Computed values

According to DFT-PBE, tetragonal AlGaSb₂ (P4̄m2, no. 115) has a calculated largest eigenvalue gap in the neighborhood of the Fermi level of 0.346 eV and a calculated energy gap between occupied and unoccupied states of 0.346 eV. At the mBJ level, In substituting for Ti in cubic SrTiO3 (Pm-3m) (14.3% In) shows a calculated largest eigenvalue gap in the neighborhood of the Fermi level of 3.334 eV and a calculated energy gap between occupied and unoccupied states of 0.000 eV. As measured, undoped SrTiO3 (cubic perovskite, Pm-3m) has a band gap of 3.2 eV.